Calculated properties

According to optPBE-vdW, monoclinic O6Se2Si (P21/c, No. 14) has a formation energy from the elements of -1.5 eV atom⁻¹.

At the BLYP level, BaLa2Fe (R3m) (remark: doubtful: it includes the strain energy of another functional's geometry) shows a formation energy from the elements of 0.1 eV atom⁻¹.

At the vdW-DF-C09 level, trigonal HfPt9Ti2 (P-3m1, No. 164) (remark: doubtful: it includes the strain energy of another functional's geometry) shows a formation energy from the elements of -1.0 eV atom⁻¹.

At the PET-OMAD-S (machine-learned potential) level, hexagonal Cd2La (P6/mmm, No. 191) shows a formation energy from the elements of -0.4 eV atom⁻¹.

At the MACE-MPA-0 (machine-learned potential) level, cubic AlCo4Ti (F-43m, No. 216) shows a formation energy from the elements of -0.3 eV atom⁻¹.

According to AM05, Ag7Al (Fm-3m) has a formation energy from the elements of 0.0 eV atom⁻¹.

At the optB88-vdW level, tetragonal BiNbO6Pb2 (P4/mmm, No. 123) (remark: doubtful: it includes the strain energy of another functional's geometry) shows a formation energy from the elements of -1.7 eV atom⁻¹.

According to HSE06, MgAgZn2 (I4/mmm) has a formation energy from the elements of -0.1 eV atom⁻¹.

According to SevenNet-l3i5 (machine-learned potential), monoclinic Ga2O7Si2 (C2/m, No. 12) has a formation energy from the elements of -2.3 eV atom⁻¹.

According to PBEsol, Li4CaN2 (R-3m) has a formation energy from the elements of -0.3 eV atom⁻¹.

At the r²SCAN level, cubic As4C2Si (Pn-3m, No. 224) shows a formation energy from the elements of 1.7 eV atom⁻¹.

According to r²SCAN+D4, monoclinic Ra2Rb2S3 (C2/m, No. 12) has a formation energy from the elements of -1.8 eV atom⁻¹.

According to HSE06, monoclinic CoNiV10 (C2/m, No. 12) has a formation energy from the elements of 0.0 eV atom⁻¹.

At the MS1 level, rhombohedral As4In7PSb2 (R3m, No. 160) (remark: doubtful: it includes the strain energy of another functional's geometry) shows a formation energy from the elements of -0.2 eV atom⁻¹.

In the lab, CTi (NaCl type, Fm-3m) shows a formation enthalpy of -0.959 eV/atom (298 K). At the PBEsol level, hexagonal CTi (P-6m2, No. 187) shows a formation energy from the elements of -0.2 eV atom⁻¹.

According to r²SCAN+rVV10, orthorhombic AsAuRb2 (Cmcm, No. 63) has a formation energy from the elements of -0.6 eV atom⁻¹.

According to HSE06, Mo2CuRh (P4/mmm) (remark: doubtful: it includes the strain energy of another functional's geometry) has a formation energy from the elements of 0.1 eV atom⁻¹.

According to r²SCAN, Y4In3GaSe2 (Pm) has a formation energy from the elements of -1.1 eV atom⁻¹.

According to optB88-vdW, Nb3MoAl2C2 (P3m1) (remark: doubtful: it includes the strain energy of another functional's geometry) has a formation energy from the elements of -0.5 eV atom⁻¹.

According to r²SCAN, Sn3HgPb2S6 (P-31m) has a formation energy from the elements of -0.4 eV atom⁻¹.

At the optPBE-vdW level, SrAu2Si2 (I4/mmm) shows a formation energy from the elements of -0.5 eV atom⁻¹.

At the LDA level, Cd5ZnTe2S2Se2 (Cm) (remark: doubtful: it includes the strain energy of another functional's geometry) shows a formation energy from the elements of -0.5 eV atom⁻¹.

At the r²SCAN+rVV10 level, cubic AgAlCuIr (F-43m, No. 216) shows a formation energy from the elements of -0.2 eV atom⁻¹.

According to r²SCAN+D3(BJ), triclinic Bi4GaIn3S4 (P1, No. 1) has a formation energy from the elements of -0.5 eV atom⁻¹.